Simulation summary

When TiV3NiZn (space group I4/mmm) is calculated with r2SCAN+rVV10 (remark: doubtful: the cell and its end members may not have kept one structure), the mixing energy relative to Ti4NiZn and V4NiZn in the P4/mmm structure is 57.76 meV per atom.
When Ti2V2NiZn (space group I-4m2) is calculated with GGA-PBEsol (remark: doubtful: the cell and its end members may not have kept one structure), the mixing energy relative to Ti4NiZn and V4NiZn in the P4/mmm structure is 82.48 meV per atom.